DFT results

Within r2SCAN, Hf$_{2}$Ag$_{2}$N (P$\bar{3}$m1, #164) is found to have a net magnetic moment of 0.00 μB/atom.
K$_{5}$AgPb$_{3}$I$_{12}$ (Pm, #6) was studied in HSEsol, where its net magnetic moment equals 0.00 μB/atom.
GeTeSe (Cc, #9) was studied in r²SCAN+rVV10, where its net magnetic moment equals 0.00 μB/atom.
Within r²SCAN+rVV10, LiBa$_{2}$AlSi$_{2}$ (P$\bar{4}$m2, #115) is found to have a net magnetic moment of 0.00 μB/atom.
Sm$_{3}$AlO$_{6}$ (R$\bar{3}$, #148) was studied in r²SCAN+rVV10 (remark: 4f moments left out), where its net magnetic moment equals 0.00 μB/atom.
Na$_{2}$Si$_{2}$O$_{5}$ (Cmme, #67) was studied in r2SCAN, where its net magnetic moment equals 0.00 μB/atom.
Within r2SCAN, Y$_{2}$Zr$_{7}$P$_{10}$ (C2/m, #12) is found to have a net magnetic moment of 0.00 μB/atom.
Within r²SCAN+rVV10, RbTmZrSe$_{4}$ (P$\bar{1}$, #2) (remark: 4f moments left out) is found to have a net magnetic moment of 0.00 μB/atom.
Within r²SCAN+rVV10, Cs3RbPtTe (P21/m) is found to have a net magnetic moment of 0.00 μB/atom.
Nb$_{8}$O$_{13}$(OH) (P2/m, #10) was studied in r2SCAN, where its net magnetic moment equals 0.00 μB/atom.
Within r²SCAN+rVV10, ordered InSb$_{0.25}$As$_{0.75}$ (P2$_{1}$/m, #11) is found to have a net magnetic moment of 0.00 μB/atom.
Within r2SCAN, RuSi$_{2}$ (C2/m, #12) is found to have a net magnetic moment of 0.00 μB/atom.